Computed values

| compound | symmetry | case | method | remark | result |
|---|---|---|---|---|---|
| an extra Ga atom in densified amorphous SiO2 | - | charge +1, Fermi level at mid-gap, mean over cells' lowest sites | DD-PBE0 on r²SCAN geometries | not checked against measurements; the glass is a bond-switching model | dissolution energy with respect to a free Ga atom -2.12 eV |
| CoSi2 | Fm-3m, #225 | Sb randomly substituted for Si, 18% of Si sites, equivalent to 12.1 per 100 total lattice sites, no thermal vibrations, isotropic average | LDA + Kubo-Greenwood on PBEsol geometries | the extrapolation to zero broadening is over 20% unsure | residual electrical resistivity 17.9 uOhm cm; residual resistivity per unit defect concentration 1.5 μΩ cm per % of sites |
| amorphous In-Ga-Zn oxide (In:Ga:Zn = 1:1:2) | - | O atom (neighbours Ga at 1.82 Å (which has 3 O), Zn at 1.90 Å (4 O), Zn at 1.98 Å (5 O); 5.04 Å from the defect) at an O vacancy (charge +1; the missing O was bonded to 2 Ga and 1 Zn; nearest metals Ga at 1.9 Å, Zn at 2.3 Å, Ga at 2.4 Å, Zn at 3.1 Å and Ga at 3.5 Å) | LAK on r²SCAN geometries | not checked against measurements; a learned potential made the glass; this form is never the stable one in HSE06 | one-third of the trace of the ¹⁷O hyperfine tensor -47.7 MHz; oxygen-17 principal hyperfine parameter A of smallest magnitude -37.6 MHz; ¹⁷O HFC tensor principal value of intermediate magnitude -38.0 MHz; ¹⁷O hyperfine principal value (largest in magnitude) -67.4 MHz |
| reaction Ir(EtCp)(cod)* → Ir(cyclo[C(CHCH3)CHCHCHCH])(cod)* + H* on Ir(111) precovered with 5.6 CO per nm² | - | 1.61 nm² cell, cod: 1,5-cyclooctadiene | harmonic transition-state theory on RPBE//rev-vdW-DF2 | the barrier may be too high, as the path starts above the reactants' lowest state; only an estimate, as no saddle converged; may be too fast, as any rise to the separated fragments isn't counted; the reactant is unbound in this method, so this means little | log₁₀ of the forward rate constant k_f (s⁻¹) at 200 °C 1.0; log₁₀ of the forward rate constant k_f (s⁻¹) at 300 °C 3.1; log₁₀ of the forward rate constant k_f (s⁻¹) at 400 °C 4.6 |